DFT results

CaPd$_6$Al$_4$ [P$\bar{6}$m2] by DFT (r2SCAN) -> interband ε2 (3 eV) 10, interband ε2 (5 eV) 5.5